Computed values

- bare TiN(100) surface, MoCl5 adsorbed on a full inhibitor layer of p-toluidine (bound by toluidine → C7H8N* + ½ H2; 5.6 per nm²), less one molecule per cell,, cell footprint 1.78 nm²: r2SCAN+rVV10 (remark: not checked against measurements; the adsorbed precursor is ionized, so this holds only at about one per cell) non-dissociative adsorption energy (negative if bound) -1.47 eV